DFT results

Formula, Space group, Method, Result
ordered AlAs₀.₈Sb₀.₂, I4̄m2, PBEsol, volume 24.0 Å³ per atom
ordered MgYCuAs₀.₅P₁.₅, Cm, r2SCAN+D3(BJ)-ATM, energy of mixing from MgYCuP2 and MgYCuAs2 in the P3m1 structure 8.516 meV/atom